Pb2BiVO6 (No. 25) by DFT-PBE (remark: doubtful) => effective mass of electrons 2.34 m_0
wurtzite AlN, ε_biax = -0.8% in the (10-10) plane by DFT-PBEsol => frequency of the lowest Γ-point optical mode (negative values denote imaginary frequencies) 234.6 cm⁻¹, average ε∞ 4.553; vs measured: unstrained AlN (P63mc): electronic permittivity 4.6
CoPdNi2 (No. 25), ε_biax = +2.4% in the (010) plane by DFT-PBEsol => calculated bandgap energy 0.00 eV
WMo2ReS8 (Pmm2) by GFN1-xTB (tight binding) (remark: doubtful: it relaxed to a cell whose proportions differ from the given one's by over 8%) => V/N 17.4 Å³/atom
Cu2MnGaTe4 (No. 82) by DFT-PBEsol => V/N 26.4 Å³/atom
SnSi2O6 (No. 5), uniaxial strain ∥ [100]: -0.5% by DFT (LDA) => calculated direct gap Eg,dir 3.243 eV
TaNbN2 (P-6m2), +3% biaxial strain in the (11-20) plane by DFT-PBE => electronic density of states near the Fermi level (within about 0.2 eV) 0.185 states/eV per atom, Fermi velocity averaged over the Fermi surface 3.955 10⁵ m/s, strain energy 37.45 meV atom⁻¹, direction-averaged in-plane stress σip (positive for tension) 18.03 GPa
Pb2F2ClBr (No. 99), uniaxial [100] strain of +3%, laterally clamped by DFT-HSE06 => calculated direct gap Eg,dir 4.041 eV